First-principles data

With r2SCAN meta-GGA, we obtain for P substituting for Si at the Σ5 (310)[001] symmetric tilt grain boundary in fluorite NiSi2 (substituting on the most compressed Si site, one solute atom per 0.92 nm²) (remark: not checked against measurements) a segregation energy relative to a substitutional site in bulk NiSi2 (negative = favorable segregation) of 0.04 eV.